Calculated properties

Calculations on Bi2MoO6 in Pbca with r2SCAN yield a Bi-site Vzz of -35.9 ×10²¹ V/m², an EFG asymmetry (Bi) of 0.39, a Bi quadrupolar coupling magnitude of 367 MHz, a Bi NQR frequency ν_NQR (highest line) of 60.4 MHz, a Mo-site Vzz of -14.9 ×10²¹ V/m² and an EFG asymmetry (Mo) of 0.57.